DFT results

crystal & symmetry & system & theory & remark & result \\
\hline
cubic perovskite STO & - & -2% uniaxial strain along [110] & PBEsol & doubtful & hole eff. mass (directional harmonic avg.) 1.102 m₀ \\
intermetallic PdMg2Zn & P4/mmm, #123 & - & PBEsol & - & volume 16 Å3/atom \\
Pb2TiSnO6 & Pmm2 & +2.4% biaxial strain in the (001) plane & PBE0 & - & theoretical VBM–CBM gap 4.0 eV \\
MoSeTe & R3m, #160 & - & LDA & - & theoretical VBM–CBM gap 0.6 eV \\
lithium manganese cobalt oxide (Li4Mn3CoO8) & P2, #3 & - & PBE+U & - & lattice parameter a 5.291 Å; lattice constant b 5.695 Å; lattice constant c 5.308 Å; conventional-cell β 113.7 degrees \\
zirconium tin selenide (ZrSnSe4) & - & 2D sheet & PBE & - & WF 5.9 eV \\
intermetallic CuCo2Pd & P4mm, #99 & - & SevenNet-0 (machine-learned potential) & - & Hill-averaged shear modulus G_H 52.14 GPa; polycrystalline Young's modulus (Hill) 139.9 GPa; elastic stiffness c11 248.3 GPa; elastic stiffness c12 76.26 GPa; elastic stiffness c13 133.3 GPa; elastic stiffness c33 154.0 GPa \\
intermetallic Al2Pd3 & Fmmm, #69 & - & rVV10 & doubtful: it includes the strain energy of another functional's geometry & ΔE_f -0.8 eV/atom \\
intermetallic Li2Pt7Pd7 & Cm, #8 & - & PET-OMat-S (machine-learned potential) & - & ΔE_f -0.2 eV/atom \\
hafnium tin sulfide (HfSnS4) & Pc, #7 & - & SCAN & - & electron effective mass 0.54 m₀ \\
K4Sb2O5 & Amm2 & -2.4% uniaxial strain along [001] & PET-OMat-S (machine-learned potential) & - & volume 21 Å3/atom \\
Pb2SnZrO6 & P4/mmm & - & PBE & - & electron effective mass 0.29 m₀ \\